Computed values

Within MGGAC, Al3In2RhY3(10-10) surface (space group No. 189) (6.2 Å thin film) is found to have a work function φ of 3.46 eV.

Within r2SCAN, Pb4Pd (space group No. 68) is found to have a unit-cell edge length a of 6.795 Å, a cell length b of 12.31 Å, a unit cell dimension c of 6.641 Å, a theoretical density of 11.19 g/cm³, an average nearest-neighbour interatomic distance of 2.888 Å and an average distance between Pd and its 8 nearest neighbours of 2.909 Å.